Simulation summary

Task: estimate the HSE06 result for Bi incorporated on the Cu sublattice in delafossite ScCuO2 (R-3m) (1/7 substitution).
Answer: unit-cell edge length a 3.215 Å, cell parameter along the c axis 17.58 Å, avg. dopant–NN distance (2 neighbors) 2.239 Å and change in average atomic volume 2.595 %

Q: What does r²SCAN give for Zn substituting for Ag in Co2AgAl (P-6m2) (1 in 9) (remark: doubtful: it includes the strain energy of another functional's geometry)?
A: The energy of substitution is -0.80 eV.

Task: estimate the OFR2 result for Li3Ag3Au5 (Cm).
Answer: calculated band gap 0.00 eV

Task: estimate the PET-OMAD-S (machine-learned potential) result for a (001)-oriented Li2O surface (P4_2/mnm) (18.4 Å thick film).
Answer: surface energy γ 1.24 J m-2

Q: What does PBEsol give for a (100)-oriented ThAu2Si2 surface (I4/mmm) (6.5 Å thick film)?
A: The surface energy γ is 1.35 J m-2.

Q: What does r²SCAN give for Hf5Mn4Fe (P4/mmm)?
A: The unit-cell edge length a is 3.207 Å, the cell parameter along the c axis is 16.88 Å, the ρ_calc is 11.17 g/cm³, the mean nearest-neighbor separation is 2.813 Å and the smallest interatomic separation is 2.742 Å.

Task: estimate the HSE06 result for a (11-20)-oriented ordered Mg0.5Zn0.5S surface (P3m1) (5.8 Å thick film).
Answer: surface energy γ 0.52 J m-2

Task: estimate the r²SCAN result for a neutral As antisite on the Si site in Nb5SiAs2 (C2/c) (32 atoms/cell).
Answer: average outward relaxation of the first-neighbor shell around the defect 0.033 Å and largest atomic shift in the host crystal 0.068 Å

Task: estimate the PBEsol result for a (10-10) film of Ca2MgRh3 (about 10 Å thick (on the ordered crystal's own axes), with Sr for the outermost Ca).
Answer: DOS near EF (about ±0.2 eV) 0.898 states/eV per atom

Q: What does HSE06 give for a (010)-oriented RhGeTe surface (Pbca) (9.6 Å thick film) (remark: doubtful)?
A: The vacuum work function is 4.60 eV.

Task: estimate the PET-OMat-S (machine-learned potential) result for ordered Ba0.5Sr1.5Cu (C2/m).
Answer: softest optical mode frequency at q = 0 (negative if unstable) 25.32 cm-1

Task: estimate the LAK result for KIrTeSe (C2/m) (remark: doubtful: it includes the strain energy of another functional's geometry).
Answer: formation energy -0.67 eV per atom